Computed values

A neutral Cl_{i} center in BaSrCl4 (P4/mmm, No. 123) (24-atom supercell, elemental reference states) was studied in DFT (PBEsol), where its E_form equals 1.01 eV.
Within revPBE+D3(BJ), a neutral P_{In} center (site 5 of 5) in In5P3Sb2 (Cm, No. 8) (30-atom supercell, elemental reference states) (remark: doubtful: it includes the strain energy of another functional's geometry) is found to have an E_form of 2.27 eV.
Within WC, a neutral Li_{Pd} center in Li2PdAl (F-43m, No. 216) (32-atom supercell, elemental reference states) (remark: doubtful: it includes the strain energy of another functional's geometry) is found to have an E_form of 1.71 eV.
Within DFT (PBE), a neutral Ag_{Ge} center in Li2Ag4SnGe (R-3m, No. 166) (32-atom supercell, elemental reference states) (remark: doubtful: it includes the strain energy of another functional's geometry) is found to have an E_form of 0.07 eV.
A neutral Cu_{i} center in wolframite indium tantalate (P2/c, No. 13) (24-atom supercell, elemental reference states) was studied in DFT (PBE), where its E_form equals 3.81 eV.
A neutral Vac_{In} center in InAlCTe (R3m, No. 160) (28-atom supercell, elemental reference states) was studied in DFT (PBEsol), where its E_form equals 4.25 eV.
A neutral Vac_{I} center in antimony triiodide (P-31m, No. 162) (I-rich limit, 24-atom supercell) was studied in revPBE+D3(BJ), where its E_form equals 2.42 eV.
A neutral Vac_{Sb} center in GST124 (R-3m, No. 166) (28-atom supercell, elemental reference states) was studied in DFT (PBEsol), where its E_form equals 0.67 eV.